First-principles data

We ran ωB97M-V/SMD//B3LYP-D4 on the first activated complex in the wet etching of the Mo-N bond of MoO$_2$(OH)-NHMoO$_2$OH, a cluster for the oxidised surface of a Mo nitride, by H$_3$PO$_4$ in water (3 further explicit waters, etchant at 1 mol/L, a path on which the metal first binds the new group; at this point: Mo-O forms) and found that its WBI of the Mo–N bond to the leaving group is 0.41, its IAO charge on the central Mo atom is 1.88 e, its net atomic charge of the leaving N from IAO population analysis is -0.94 e and its WBI(Mo–O, forming) is 0.04.